Calculated properties

r²SCAN+rVV10 gives the etch step (*O)3SiF + CF2(g) → (*O)2SiF-CF2-*O (CF2 inserting into the Si-O back bond) on F/α-cristobalite SiO2(101) at a coverage of 4.9 nm⁻² (periodic slab with a lateral area of 1.63 nm²) a shift in the cell's outward dipole moment in the adsorbed-product state, referenced to the surface before the step of -0.07 e Å. r²SCAN predicts that an O atom (bonded to 1 In and 2 Ga; 2.69 Å from the defect) at an O vacancy holding one H (charge +1; as H on metal; the missing O was bonded to 2 In and 1 Zn; nearest metals Zn at 2.1 Å, In at 2.1 Å, In at 2.1 Å, Ga at 3.0 Å and Zn at 3.5 Å) in amorphous InGaZnO4 generated with a cooling rate of 3 K/ps (remark: not checked against measurements; a learned potential made the glass; without the cell's charged background, about 0.2 eV higher per unit of positive charge; with the core hole its sign may differ) has an initial-state ΔBE(O 1s) vs. the O mean in the defect-free film of -0.06 eV and a ΔEB(O 1s, initial state) with respect to the same site in the defect-free cell of 0.02 eV. r²SCAN gives O_i-C_Al in alpha-Al2O3 (charge -3, C1 symmetry, local vibrational mode: the highest of 3, shared by the defect's O and C) (remark: its lab check passed, but had no case like this) a mode frequency (harmonic) of 1647 cm^-1, a harmonic LVM frequency (defect carbon as ¹³C instead of ¹²C) of 1608 cm^-1 and a harmonic LVM frequency with the defect's ¹⁶O replaced by ¹⁸O of 1615 cm^-1. transition-state theory on r²SCAN+rVV10 gives the reaction FC6H4NH2 → C6H5FN* + H* (by N-H scission) on clean Mo(110) (1.12 nm² periodic slab, gas held at 10 Pa) (remark: this method missed its lab check on sticking probabilities) a log10 of the net rate per site in s⁻¹ at 150 °C, ignoring competing reactions of 4.2, a log10 of the net rate per site in s⁻¹ at 250 °C, ignoring competing reactions of 4.3, a log10 of the net rate per site in s⁻¹ at 350 °C, ignoring competing reactions of 4.3 and a log10 of the net rate per site in s⁻¹ at 450 °C, ignoring competing reactions of 4.3. RPBE + defect scattering theory gives F_i in RuSi (Pm-3m, no. 221) (remark: not checked against measurements; may not be converged with the cell's size; a host atom left its site as it relaxed) a residual resistivity increase per at.% of defects, dilute limit of 5.85 μΩ cm per at.%. r²SCAN+rVV10 predicts that a slab model of the tetragonal HfO2 (101) surface (P42/nmc, free-standing, 5 cation layers) (planes indexed using lattice constants 3.6, 3.6, 5.2 Å, after adsorption of 3 NH3 on each face of the 45 Å² cell) (remark: not checked against measurements; it may have no barrier to the lower form; only metastable) has a (d_1,2 − d_bulk)/d_bulk for cation planes numbered from the surface (mean over both sides of the slab) of 0.4 % and a (d_2,3 − d_bulk)/d_bulk for cation planes numbered from the surface (mean over both sides of the slab) of 0.4 %. HSE06 (relaxed in HSE06) predicts that Cl occupying the oxygen site in a-Ga2O3 (3-fold O site, pre-defect bonds to Ga of 1.83/1.91/1.92 Å) (remark: a learned potential made the glass; not checked against measurements; one site in one model; the ion has left its site, so it's more like an interstitial near a neutral vacancy) has a (+1/-1) thermodynamic transition level below the conduction band edge of 0.03 eV. r²SCAN molecular dynamics gives the recoil ejection of H from the surface of β-Si3N4(10-10) surface with 4.5 NH2/nm² and 4.5 NH/nm² (outermost H atom with 1 H-N bond to the surface, 5.526 eV recoil along the outward surface normal, 1.32 nm² cell, 0 K, single trajectory) a potential energy gain after 1.73 fs of 1.51 eV, a potential energy gain after 4 fs of 3.60 eV, a potential energy gain after 8.28 fs of 4.67 eV, a potential energy gain after 15.24 fs of 4.93 eV, a potential energy gain after 22.51 fs of 4.92 eV and a potential energy gain after 29.81 fs of 4.86 eV. LAK gives H interstitial in an W(110)/amorphous Al2O3/W(110) stack (1.1 Å from the outermost atomic plane of the electrode at interface 1, 8.8×10¹³ cm⁻²) (remark: one site in one model; not checked against measurements) an E^f at EF of the metal electrode, vs. H2 molecules of -0.71 eV. harmonic transition-state theory on rev-vdW-DF2 gives the dissociation of adsorbed COOH into adsorbed CO2 and H on Ru(10-15) (remark: this method missed its lab check on barriers) a log10 k_fwd (s⁻¹) at 200 °C of 7.2, a log10 k_fwd (s⁻¹) at 300 °C of 8.3, a log10 k_fwd (s⁻¹) at 400 °C of 9.0 and a log₁₀(k_−1/s⁻¹), reverse step, per site with θ = 1 for each reacting adsorbate, T = 300 °C of 2.1. r²SCAN predicts that the (110) surface of PtAl2 (Fm-3m) (fluorite-type structure, 16.7 Å slab, relaxed in the 1×1 cell, cut between atomic planes 2.09 Å apart, with Pt and Al outermost on both sides, for the Pt atom 1.97 Å below the outermost atom) has an outward displacement from the ideal bulk position of 0.05 Å, a lateral displacement relative to the bulk-terminated position of 0.00 Å, a QTAIM atomic charge of -3.92 e and a d_min(Pt-Al) of 2.5 Å. HSE06 predicts that N on Si's site next to interstitial O in diamond cubic Si (Fd-3m) (charge 0, spin 1/2, about C1 symmetry, nucleus: Si with 4 Si at 2.35 to 2.36 Å, 5.84 Å from the atom with the most spin) (remark: the isotropic part lacks core polarization) has a ²⁹Si isotropic hyperfine coupling constant of -18.9 MHz and a ²⁹Si dipolar hyperfine coupling T (A∥ = a_iso + 2T) of -2.07 MHz. r²SCAN gives wurtzite AlN with In on 8.33% of the cation sites ((0001) film at +2% biaxial strain, one quasi-random Al44In4N48 cell, uniform polarization reversal through the layered hexagonal structure) (remark: the same calculation in r2SCAN+rVV10 missed its lab check; real films switch at far lower fields) an intrinsic coercive field for forward switching, from the steepest slope of the energy path of 31.8 MV/cm and an intrinsic Ec from the steepest slope of the path (backward) of 31.8 MV/cm. PBE0-D3(BJ)//ωB97X-D3(BJ) predicts that the capture of a free electron by vapor-phase MoCl5(NH2) with dissociation to MoCl5⁻ + NH2 (remark: not checked against measurements) has a 0 K thermochemical threshold energy of -2.72 eV. r²SCAN gives Sr-doped polar orthorhombic Hf0.5Zr0.5O2 (Pca2₁) with Sr on 3.12% of cation sites and charge-compensating vacancies on 1.56% of O sites ((111) film with εxx = εyy = +3% in the film plane, one quasirandom Zr16Hf15SrO63 supercell, monodomain, index 1 for the long axis, index 3 for the polarization direction relative to fluorite) (remark: not checked against measurements) an elastic constant C44 of 66 GPa, an elastic constant C55 of 20 GPa and an elastic constant C66 of 72 GPa. PBEsol + Landauer transport gives the Al-terminated θ-CuAl2(110) / about 5 Å of melt-quenched TiN / Al-terminated θ-CuAl2(110) junction (best of 3 small samples by total energy, bottom/middle/top order, close-packed rows ∥ close-packed rows) (remark: the same calculation in r2SCAN missed its lab check on sharp joins of pure metals; a learned potential made the glass; the film has reacted with the leads; may not be converged) a resistance–area product (RA) of 3.49 fΩ m², a mean electron reflectance of 76.1 % and a Landauer conductance divided by cross-sectional area of 0.2182 ×10¹⁵ S/m².